Computed values

At the GGA-PBEsol level, monoclinic Mg3Sn2Se2Te3 (C2/m) shows a density of 5.439 g/cm³, a mean distance to the nearest neighbour of 2.863 Å, a lattice constant a of 13.87 Å, a lattice constant b of 4.197 Å, a lattice constant c of 10.32 Å and a β of the conventional cell of 120.1 °.
According to GGA-PBEsol, triclinic K2Ga2IBr5 (P1) has a density of 3.774 g/cm³, a mean distance to the nearest neighbour of 2.723 Å, a lattice constant a of 7.357 Å, a lattice constant b of 7.487 Å, a lattice constant c of 7.582 Å and a mean distance from the Ga site to its 6 nearest neighbours of 2.831 Å.
According to r²SCAN, monoclinic Hf2VWNi2Si6 (Cm) has a density of 8.382 g/cm³, a mean distance to the nearest neighbour of 2.473 Å, a lattice constant a of 7.298 Å, a lattice constant b of 7.289 Å, a lattice constant c of 6.787 Å and a β of the conventional cell of 105.6 °.
According to r²SCAN, tetragonal BeSc2SiN4 (I-42m) has a density of 3.334 g/cm³, a mean distance to the nearest neighbour of 1.868 Å, a lattice constant a of 4.476 Å, a lattice constant c of 9.102 Å and a mean distance from the Sc site to its 4 nearest neighbours of 2.067 Å.
Measurements on LaScO3 (perovskite, Pnma) find a density of 5.786 g/cm³ (from unit-cell volume). At the r²SCAN level, orthorhombic lanthanum scandate (LaScO3) (Imma) shows a density of 5.758 g/cm³, a mean distance to the nearest neighbour of 2.148 Å, a lattice constant a of 5.721 Å, a lattice constant b of 8.138 Å, a lattice constant c of 5.745 Å and a mean distance from the Sc site to its 6 nearest neighbours of 2.101 Å.
According to r²SCAN, Ge4SSeTe2 (C2/m) has a density of 5.771 g/cm³, a mean distance to the nearest neighbour of 2.813 Å, a lattice constant a of 13.41 Å, a lattice constant b of 4.067 Å, a lattice constant c of 7.040 Å and a β of the conventional cell of 100.1 °.
According to r²SCAN, Cd2SnGeP3As (Pc) has a density of 4.873 g/cm³, a mean distance to the nearest neighbour of 2.434 Å, a lattice constant a of 7.108 Å, a lattice constant b of 8.311 Å, a lattice constant c of 8.264 Å and a β of the conventional cell of 125.4 °.
At the GGA-PBEsol level, tetragonal Y2Co4Si3P (P4mm) (magnetic moments reversed on every other (101) plane) shows a density of 6.299 g/cm³ and a mean distance to the nearest neighbour of 2.379 Å.
Experiment gives unstrained CdO (cubic, Fm-3m) a density of 8150 kg/m³ (298 K). According to r²SCAN, rock-salt cadmium oxide ((001) biaxial strain, ε = +1.6%) has a density of 7.956 g/cm³, a mean distance to the nearest neighbour of 2.327 Å, a shortest distance from O to its first shell of neighbours of 2.327 Å, a longest distance from O to its first shell of neighbours of 2.400 Å and a strain normal to the (001) plane of -1.511 %.
At the r²SCAN level, orthorhombic Co4Cu3Ni (Immm) shows a density of 9.082 g/cm³, a mean distance to the nearest neighbour of 2.444 Å, a lattice constant a of 3.576 Å, a lattice constant b of 3.636 Å, a lattice constant c of 13.64 Å and a mean distance from the Cu site to its 12 nearest neighbours of 2.509 Å.
According to r²SCAN, monoclinic CoTa2Ge2 (C2/m) has a density of 12.64 g/cm³, a mean distance to the nearest neighbour of 2.411 Å, a lattice constant a of 9.551 Å, a lattice constant b of 3.779 Å, a lattice constant c of 9.289 Å and a β of the conventional cell of 117.4 °.
According to GGA-PBEsol, AuCoIn2 (P3m1) has a density of 10.84 g/cm³, a mean distance to the nearest neighbour of 2.680 Å, a lattice constant a of 3.147 Å, a lattice constant c of 8.677 Å and a mean distance from the Co site to its 6 nearest neighbours of 2.612 Å.
At the HSE level, TlVF8 (Amm2) shows a density of 4.955 g/cm³, a mean distance to the nearest neighbour of 1.900 Å, a lattice constant a of 7.022 Å, a lattice constant b of 6.259 Å, a lattice constant c of 6.212 Å and a mean distance from the V site to its 6 nearest neighbours of 1.791 Å.
At the GGA-PBEsol level, tetragonal Hf5Mn4Fe (P4/mmm) shows a density of 12.85 g/cm³, a mean distance to the nearest neighbour of 2.694 Å, a lattice constant a of 3.112 Å, a lattice constant c of 15.58 Å and a mean distance from the Fe site to its 8 nearest neighbours of 2.691 Å.
At the r²SCAN level, monoclinic Cu2MnGeS2Te2 (C2) shows a density of 5.164 g/cm³, a mean distance to the nearest neighbour of 2.380 Å, a lattice constant a of 12.45 Å, a lattice constant b of 5.735 Å, a lattice constant c of 5.755 Å and a β of the conventional cell of 116.1 °.
According to r²SCAN, WRu5Al4 (P4/mmm) has a density of 9.732 g/cm³, a mean distance to the nearest neighbour of 2.585 Å, a lattice constant a of 3.002 Å, a lattice constant c of 15.10 Å and a mean distance from the Ru site to its first shell of neighbours of 2.767 Å.
At the GGA-PBEsol level, orthorhombic Co2Pt2Fe (Imm2) shows a density of 14.79 g/cm³, a mean distance to the nearest neighbour of 2.464 Å, a lattice constant a of 2.649 Å, a lattice constant b of 3.556 Å, a lattice constant c of 13.45 Å and a mean distance from the Fe site to its 12 nearest neighbours of 2.598 Å.
According to r²SCAN, tetragonal Pb2ZnSTe2 (I4/mmm) has a density of 6.811 g/cm³, a mean distance to the nearest neighbour of 2.595 Å, a lattice constant a of 4.601 Å, a lattice constant c of 17.67 Å and a mean distance from the Zn site to its 6 nearest neighbours of 3.025 Å.
According to r²SCAN, monoclinic K2Cu3Br5 (C2/m) has a density of 4.335 g/cm³, a mean distance to the nearest neighbour of 2.637 Å, a lattice constant a of 14.48 Å, a lattice constant b of 4.054 Å, a lattice constant c of 9.512 Å and a β of the conventional cell of 113.5 °.
Experiment gives PS (α, C2/c) a density of 2.26 g/cm³. At the rVV10 level, monoclinic PS (C2/m) shows a density of 2.292 g/cm³, a mean distance to the nearest neighbour of 2.190 Å, a lattice constant a of 12.58 Å, a lattice constant b of 3.208 Å, a lattice constant c of 4.615 Å and a β of the conventional cell of 101.1 °.
According to HSE, rhombohedral In3GaGe4O14 (R-3m) has a density of 6.861 g/cm³, a mean distance to the nearest neighbour of 1.915 Å, a lattice constant a of 6.846 Å, a lattice constant c of 16.61 Å and a mean distance from the Ga site to its 2 nearest neighbours of 1.909 Å.
Experiment gives WC (P-6m2) a density of 15.77 g/cm³ (hexagonal, theoretical) and a = 2.906, c = 2.839 Å (α, hexagonal). At the r²SCAN level, hexagonal tungsten carbide (P-6m2) shows a density of 15.54 g/cm³, a mean distance to the nearest neighbour of 2.203 Å, a lattice constant a of 2.917 Å, a lattice constant c of 2.840 Å and a shortest distance from W to another atom of 2.203 Å.
According to GGA-PBEsol, monoclinic Cs2CuTe2 (C2/m) has a density of 5.240 g/cm³, a mean distance to the nearest neighbour of 3.111 Å, a lattice constant a of 11.81 Å, a lattice constant b of 8.430 Å, a lattice constant c of 3.939 Å and a β of the conventional cell of 109.2 °.
According to r²SCAN, tetragonal ZrSiC2 (P-4m2) has a density of 4.478 g/cm³, a mean distance to the nearest neighbour of 2.003 Å, a lattice constant a of 3.312 Å, a lattice constant c of 4.845 Å and a mean distance from the Zr site to its 4 nearest neighbours of 2.165 Å.